First-principles data

Compound & System & Theory & Remark & Result \\
\hline
reaction SiHCl$_3$* → SiCl$_3$* + H* on Si-terminated Mo$_3$Si(110) precovered with 3.7 PF$_3$ per nm² & 1.35 nm² cell & optB88-vdW//rev-vdW-DF2 & the same calculation in rev-vdW-DF2 missed its lab check on clean surfaces' barriers; any barrier to entering the layer is left out & energy of the transition state relative to the gas-phase reactant -0.23 eV \\
a-In–Ga–Zn–O with cation ratio In:Ga:Zn = 1:3:6 & O atom (bonded to 1 In and 3 Zn; 2.87 Å from the defect) at an O vacancy (charge +2; the missing O was bonded to 2 Ga and 1 Zn; nearest metals Ga at 2.0 Å, Zn at 2.5 Å, Zn at 3.1 Å, Ga at 3.2 Å and Zn at 3.4 Å) & r2SCAN meta-GGA & not checked against measurements; a learned potential made the glass; includes a lasting rearrangement of the glass; without the cell's charged background, about 0.2 eV higher per unit of positive charge; with the core hole its sign may differ & initial-state O 1s binding-energy shift (relative to its element's mean in the defect-free film) 0.01 eV; initial-state O 1s binding-energy shift (relative to the same atom without the defect) 0.31 eV \\